First-principles data

[r²SCAN+rVV10//PBE0-D3(BJ)] gas-phase reaction cyclo[C(CH2CH3)(SiH3)CHCHCHCH] → EtCp + SiH3 (remark: not checked against measurements): heat of reaction, ΔH, at 298 K = 252.1 kJ/mol
[HSE06 on r²SCAN geometries] ZnO (P63mc) with Zr on 6.25% of the Zn sites (2.6×10²¹ cm⁻³), periodic array of neutral dopants, at the undoped r2SCAN lattice, no spin-orbit coupling (remark: this method missed its lab check): calculated energy gap change of the dopant-free host with an equal number of excess electrons in a homogeneous neutralizing background = -0.489 eV, absorption-edge blueshift for the pristine host with as many added electrons and a uniform compensating background = 2.499 eV, electron optical mass in the jellium-doped pure host at equal carrier density = 0.632 mₑ, unscreened free-carrier plasma energy of the undoped crystal with as many electrons and a uniform neutralising background = 3.40 eV
[r²SCAN on HSE06 geometries] alpha-quartz silicon dioxide, oxygen interstitial next to tin at the silicon position (Oᵢ–Sn_Si), charge +1, spin 1/2, about C1 symmetry, nucleus: O with 1 O at 1.32 Å and 1 Sn at 2.20 Å, part of the defect and with the most spin (remark: in a test radical the isotropic part was over 25% off the all-electron value): a_iso(¹⁷O) = -74.1 MHz, anisotropic part b of the ¹⁷O hyperfine interaction (A∥ = a_iso + 2b) = -98.1 MHz
[scalar-relativistic ωB97M-V] single gas-phase pair of neutral Mn and I atoms, lowest-energy state found, separate α and β spatial orbitals (remark: unlike r2SCAN's): excess of α over β electrons at an interatomic distance of 1 Å = 0.00, excess of α over β electrons at an interatomic distance of 2.2 Å = 4
[RPBE//rev-vdW-DF2] CH3O adsorbed on Rh(111) (remark: the same calculation in rev-vdW-DF2 missed its lab check): formation energy relative to CH₄(g), H₂O(g) and H₂(g) = 1.68 eV
[DFT (r2SCAN)] In-Ga-Zn oxide (amorphous, 2:3:1 metal atomic ratio), In atom (bonded to 6 O; 3.92 Å from the defect) at an O vacancy (charge 0; the missing O was bonded to 1 In, 1 Ga and 1 Zn; nearest metals Ga at 1.4 Å, Zn at 2.0 Å, In at 2.0 Å, In at 3.3 Å and Zn at 3.4 Å) (remark: not checked against measurements; a learned potential made the glass; with the core hole its sign may differ): initial-state indium 1s core-electron binding energy minus its mean value in the film without defects = -0.29 eV, initial-state indium 1s core-electron binding energy minus that of the same atom without the defect = 0.40 eV
[DFT (r2SCAN)] an O vacancy in a stack of monoclinic HfO2(001) between TaN(001) electrodes, 6.2 Å from the electrode's outer plane at interface 2, in the monoclinic HfO2, at a site bonded to 3 Hf, 7.5×10¹³ per cm² (remark: one site in one model; not checked against measurements): formation energy at the metal gate Fermi level, chemical potential from O₂ molecules = 6.94 eV, energy change on transferring O from this site to an interstitial site within the gate metal (negative if favorable) = 4.64 eV, scavenging energy for moving this site's O into an existing N vacancy in the electrode (negative = favourable) = 4.22 eV, energy to move O from this site to the nearer interface (negative if favorable) = 0.96 eV
[TASK] an N dangling bond (backed by three Ga) near the interface of Si3N4 on the polar faces of GaN, 1.0 Å into the GaN from interface 2, the N face, (000-1), of GaN against Si3N4 (remark: one site in one model; shallow levels aren't counted): stable defect charge at EF − EV = 0, with EV that of GaN = 0.00 e, stable charge q at the GaN conduction-band edge Fermi level position = -1 e
[transition-state theory on r²SCAN+rVV10] monoclinic ZrO₂(1̄11), hydroxylated (4.5 bridging OH per nm²), HfCl4 adsorbed, 1.33 nm² supercell (remark: not checked against measurements; includes a rearrangement of the surface): Arrhenius parameter Ea of molecular desorption at 250 °C = 3.37 eV, log10 of the frequency factor for molecular desorption in s⁻¹ at 250 °C = 17.4, lg(k_des/s⁻¹), molecular desorption, T = 150 °C = -22.8, lg(k_des/s⁻¹), molecular desorption, T = 250 °C = -15.1, lg(k_des/s⁻¹), molecular desorption, T = 350 °C = -9.9, lg(k_des/s⁻¹), molecular desorption, T = 450 °C = -6.2
[r²SCAN on r²SCAN+rVV10 geometries] amorphous Hf₂Si₂O₅N₂ network, reaction Hf-N + H2O → Hf-OH + H-N of one molecule with one Hf-N bond, attack on Hf bonded to 3 O and 2 N at one representative 2.12 Å bond, leaving N bonded to 1 Si and 2 Hf, its other bonds at 99° and 135° to the attacked one (remark: not checked against measurements; a learned potential made the glass; the search is unsure in glasses with a metal): pre-reactive complex energy relative to the separated reactants (free molecule and empty glass) = 0.46 eV
[DFT (PBEsol)] C49 ZrSi₂(001)/O/C49 ZrSi₂(001) junction with 7.3 O atoms/nm², stack given from the bottom upwards, close-packed rows aligned (remark: the same calculation in r2SCAN missed its lab check; an idealized interface; the parted faces rebuild; a lower structure may exist): W_sep,min = 1.53 J m-2
[DFT (LDA)] wurtzite-type GaN with magnesium substituted on 16.7% and zirconium on 16.7% of the cation sites, relaxed lattice parameters and positions (zero stress), one Ga₃₂Mg₈Zr₈N₄₈ SQS, no configurational averaging (remark: not checked against measurements): kt² = 11.4 %
[detailed balance with unit sticking on optB88-vdW//rev-vdW-DF2] CH₃F on (110)-oriented tetragonal MoSi₂ with a mixed Mo/Si terminating layer (remark: the same calculation in rev-vdW-DF2 missed its lab check on binding energies): log10(kd/s⁻¹) for desorption at 200 °C = 10.6, log10(kd/s⁻¹) for desorption at 300 °C = 11.3, log10(kd/s⁻¹) for desorption at 400 °C = 11.7
[PBEsol (partly with r²SCAN force constants) + T-matrix and Boltzmann transport] alpha-aluminium oxide, arsenic at the oxygen position (As_O), defect charge +5, off-center As resembling an interstitial next to a vacancy, scattering by free carriers excluded, mean over crystal directions (remark: the same calculation in r2SCAN missed its lab check on dopants that give free carriers; the defect's scattering is probably a little low; rough, as an atom is too loosely held to be harmonic): lattice thermal conductivity at 300 K for a defect concentration of 1 × 10¹⁷ cm⁻³ = 36.4 W m⁻¹ K⁻¹, lattice component of the thermal conductivity at 300 K with 1 × 10¹⁸ defects per cm³ = 35.9 W m⁻¹ K⁻¹, lattice thermal conductivity at 300 K for a defect concentration of 1 × 10¹⁹ cm⁻³ = 32.1 W m⁻¹ K⁻¹, lattice thermal conductivity (LTC) with 1 × 10^20 defects/cm^3 at T = 300 K = 18.9 W m⁻¹ K⁻¹
[r²SCAN+rVV10] HfO₂ in space group Pca2₁ (No. 29), +3% biaxially strained (111) film, homogeneous polarization reversal, O ions traversing the metal planes, Pbcm path: cell volume per cation at the saddle point = 33.61 Å³, calculated band gap (at the transition state) = 4.74 eV
[DFT (r2SCAN)] In-Ga-Zn oxide (amorphous, 3:2:1 metal atomic ratio), O atom (neighbours Ga at 2.04 Å (which has 5 O), In at 2.06 Å (6 O), In at 2.15 Å (6 O), In at 2.27 Å (5 O); 2.95 Å from the defect) at an O vacancy (charge +1; the missing O was bonded to 2 In and 2 Ga; nearest metals In at 2.1 Å, Ga at 2.3 Å, In at 2.3 Å, Ga at 2.4 Å and In at 3.0 Å) (remark: a learned potential made the glass; it may ionize in a larger cell; this form is never the stable one in HSE06): s-orbital spin population in the atom's PAW sphere = 0.006 electrons, p contribution to the atom's net spin in its projector augmented-wave (PAW) sphere = 0.025 electrons
[HSE06 on r²SCAN geometries] In-Ga-Zn oxide (amorphous, 3:1:1 metal atomic ratio), hydroxyl's H at interstitial H (charge +1) (remark: such values missed their lab check, which had only other elements; a learned potential made the glass; some sites include a lasting rearrangement of the glass): arithmetic mean of the ²H C_Q magnitudes at 16 sites = 0.253 MHz, ²H C_Q magnitude (min. of 16 sites) = 0.178 MHz, max abs(C_Q) for ²H over 16 sites = 0.302 MHz, 1σ dispersion in the magnitude of C_Q (e²qQ/h) for ²H over 16 sites = 0.038 MHz
[B2GP-PLYP-D3(BJ)//ωB97X-D3(BJ)] gas-phase EI fragmentation pathway AlF₂I + e⁻ → AlF₂ + I⁺ + 2e⁻ (remark: not checked against measurements): thermochemical threshold Eth(0 K) = 13.72 eV
[r²SCAN+rVV10] tetragonal (P42/nmc) HfO2 with Al on 18.8% of the cation sites and compensating vacancies on 4.69% of the O sites, stress-free, one quasi-random Hf26Al6O61 cell (remark: this method missed its lab check; the polar phase is strongly distorted; the tetragonal cell is distorted, and is tetragonal only on average): relative energy (polar Pca2_1 phase = 0) = -76.6 meV per formula unit
[LDA on rescaled PBEsol geometries] cobalt disilicide (CoSi₂), (335) surface, fluorite structure, unreconstructed, stoichiometric, vicinal to (111), terraces terminated by a complete Si-Co-Si trilayer, second most stable edge termination in PBEsol at mid-range chemical potentials, lowest-coordinated atom 5-fold Si (remark: not checked against measurements): work function Φ = 5.09 eV
[r²SCAN with semicore states] In-Ga-Zn oxide (amorphous, 2:2:1 metal atomic ratio), O atom (bonded to 2 In, 1 Ga and 1 Zn at 2.00 to 2.17 Å), defect-free, melt-quenched sample 5 (remark: such values missed their lab check; a learned potential made the glass): NQCC C_Q for ¹⁷O = 1.52 MHz
[r²SCAN+rVV10//rev-vdW-DF2] Al–Br scission in adsorbed Al(CH₃CH(CH₂)CH₃)2Br yielding surface-bound Al(CH₃CH(CH₂)CH₃)2 and Br fragments on Al/Sc-terminated Al₃Sc(111) (remark: the same calculation in rev-vdW-DF2 missed its lab check; no saddle, as the path falls straight to the products): forward barrier on the proposed reaction coordinate, measured from the adsorbed reactant = 0.05 eV, barrier along the proposed path, relative to the gas-phase reactant = -1.93 eV
[r²SCAN with spin–orbit coupling + Boltzmann transport with a constant relaxation time] AuCd₃ (P6₃cm), after r2SCAN structural relaxation (remark: the same calculation in r2SCAN missed its lab check on Hall coefficients for a constant mean free path): ordinary RH at 295 K (H ∥ a, low-field limit, negative if electron-like) = 1.55 ×10⁻¹⁰ m³/C, low-field ordinary Hall coefficient RH at 295 K for B ∥ c = 0.450 ×10⁻¹⁰ m³/C, directionally averaged low-field Hall coefficient R0 at T = 295 K = 1.18 ×10⁻¹⁰ m³/C
[HSE06 on r²SCAN+rVV10 geometries] bilayer of α-In2Se3-type In2S3 (fourfold side up) on α-In2Se3-type In2S3 (fourfold side down) in AbBcA CaBbC stacking, stacking listed bottom to top, anions in uppercase (remark: not checked against measurements): calculated band gap = 1.95 eV